First-principles data

r2SCAN meta-GGA predicts that an interstitial Ge atom in organosilicate glass (SiCOH) with one methyl per three Si atoms (total cell charge +1, mean over cells of the lowest-energy site) (remark: this method missed its lab check; the glass is a bond-switching model) has a nearest-neighbor distance of Ge of 2.14 Å.
r2SCAN meta-GGA predicts that Ge_Si at the Si core of the 90° Shockley partial dislocation in cubic CSi (space group F-43m, #216) (Burgers vector 1/6⟨112⟩, line along ⟨110⟩, glide plane (111), core structure: glide set, with the double-period reconstruction, one defect per 12.3 Å of line) has a shortest interatomic distance from Ge in the bulk crystal (charge state 0) of 1.96 Å, a q_Löwdin(Ge), bulk, defect charge 0 of 0.88 e and a ΔV_rel (bulk, q = 0) of 3.0 Å³.
r2SCAN meta-GGA gives Ge_B at the B core of the 90° Shockley partial dislocation in cubic AsB (space group F-43m, #216) (Burgers vector 1/6⟨112⟩, line along ⟨110⟩, glide plane (111), core structure: glide set, with the double-period reconstruction, one defect per 13.5 Å of line) a shortest interatomic distance to Ge at the core in charge state +1 of 2.06 Å, a Löwdin charge on Ge at the dislocation core in charge state +1 of 0.24 e, a distance of the lowest-energy site from the dislocation core centre, charge state +1 of 0.7 Å and an excess Voronoi cell volume in the defect-free core at its preferred segregation site (charge state +1) of -6.4 %.